First-principles data

[WC] PdNi2Ga (P4/mmm), +1.6% biaxial strain parallel to (110): density of states within about 0.2 eV of the Fermi energy = 0.946 states/eV per atom, average vF = 2.448 10⁵ m/s, spin polarization near the Fermi level = -43.97 %, largest atomic spin magnetic moment = 0.343 Bohr magnetons
[LDA] HfNb2Ti3N6 (P312): volume = 10.3 A^3/atom
[r2SCAN] CsK4CuO2Se (P4/mmm), uniaxial [001] strain of -0.75% (remark: without LO-TO splitting): highest optical phonon frequency at Γ = 643 cm-1
[BEEF-vdW] PtN2O2 (R-3m), +3% biaxial strain parallel to (0001): volume = 15.7 A^3/atom
[r²SCAN+rVV10] SnSc2Te4 (R-3m): wavenumber of the lowest-lying optical phonon at the Brillouin zone centre (negative if imaginary) = 41.98 cm-1
[PBEsol] LaZnGa2 (P4/mmm): E_f = -0.36 eV per atom
[PET-OMat-S (machine-learned potential)] Cu4SiGeTe6 (Cm) (remark: without LO-TO splitting): highest optical phonon frequency at Γ = 328 cm-1
[BEEF-vdW] BaHfV2O8 (P-3m1): E_f = -2.97 eV per atom
[MACE-MPA-0 (machine-learned potential)] NiAs-type BaO, -2% biaxial strain parallel to (11-20): E(ε) − E(0) = 6.512 meV/atom, average in-plane stress (tensile positive) = -2.412 GPa
[HSE12] Zr2AlO (P63/mmc): density of states within about 0.2 eV of the Fermi energy = 0.376 states/eV per atom
[SevenNet-0 (machine-learned potential)] Y3BiO2S4 (Cm) (remark: doubtful: the cell and its end members may not have kept one structure): excess enthalpy over a mechanical mixture of Ibam Bi2OS2 and Ibam Y2OS2 = 15.56 meV/atom
[r2SCAN] SrPtSb (P-6m2): E_f = -1.09 eV per atom